| crystal | case | method | calculated electronic gap of the thin slab model with its surface states prior to the reaction step [eV] | slab HOMO energy vs. vacuum before reaction [eV] | pre-reaction slab LUMO (vs. vacuum) [eV] | calculated HOMO–LUMO gap of the thin slab at the TS (including surface states) [eV] | calculated band gap of the thin slab with adsorbed products (surface states included) [eV] |
|---|---|---|---|---|---|---|---|
| bare β-Si3N4(0001) | reaction SiH(NMe2)3 → SiH(NMe2)2* + NMe2* (dissociative adsorption), 1.50 nm² cell | HSE06-D3(BJ)//r2SCAN+rVV10 | 3.77 | -6.76 | -2.99 | 3.37 | 3.26 |